Computed values

compound  space group  case  method  remark  formation energy with Fermi level in mid gap [eV]
BeGeN2  Pna2_1  point defect Ge_i, in equilibrium with the phases into which the crystal would decompose  r2SCAN with HSE06 band edges  further charges may be stable  9.29
ordered Cd0.875Zn0.125Te  F-43m  point defect H_i, in the growth that favours it most  r2SCAN+rVV10 with HSE06 band edges  -  1.84
Sr2SnS4  Ama2  point defect Sn_Sr, site 4b at 0.25 0.19 0.46, in the growth that favours it most  r2SCAN+rVV10 with HSE06 band edges  further charges may be stable  0.41
Mo2O4(P2O7)  Pnma  point defect Va_O, site 4c at 0.05 0.25 0.08, in the growth that favours it most  r2SCAN with HSE06 band edges  further charges may be stable  0.45
collinsite (Ca2Mg(PO4)2·2H2O)  -  point defect Va_O, site 2i at 0.07 0.95 0.28, in the growth that favours it most  r2SCAN with HSE06 band edges  further charges may be stable  2.06
MgZnTe2  I-42d  N on Te's site, in the growth that favours it most  r2SCAN+rVV10 with HSE06 band edges  -  1.47
alpha-trisilicon tetranitride  -  point defect O_N, site 6c at 0.0 0.69 0.04, in the growth that favours it most  r2SCAN with HSE06 band edges  -  1.68
SrZr(PO4)2  P-1  point defect Sr_i, in the growth that favours it most  r2SCAN with HSE06 band edges  further charges may be stable  1.52
K2AgSb3O9  Pn-3  point defect F_O, site 12f at 0.61 0.25 0.25, in the growth that favours it most  r2SCAN with HSE06 band edges  further charges may be stable  0.24
bytízite (Cu3SbSe3)  -  point defect Co_Cu, site 4c at 0.21 0.25 0.05, in the growth that favours it most  r2SCAN with HSE06 band edges  -  0.78
Cu2CdSnSe2S2  Fmm2  point defect F_S, in the growth that favours it most  r2SCAN with HSE06 band edges  further charges may be stable  0.98
barium metatantalate  P-31m  point defect Dy_Ba, in the growth that favours it most  r2SCAN with HSE06 band edges  -  0.71
epsilon-silver vanadium oxide  -  point defect Va_O, site 4i at 0.18 0 0.02, in equilibrium with the phases into which the crystal would decompose  r2SCAN with HSE06 band edges  further charges may be stable  0.39
ordered ZnTe0.5Se0.5  P-4m2  point defect Va_Se, in the growth that favours it most  r2SCAN+rVV10 with HSE06 band edges  -  2.13
BaSrZn2O2Se2  P3m1  point defect N_Se, site 1b at 1/3 2/3 0.21, in the growth that favours it most  r2SCAN with HSE06 band edges  -  2.38
BiGaTe  Cm  point defect H_i, in the growth that favours it most  r2SCAN+rVV10 with HSE06 band edges  -  1.50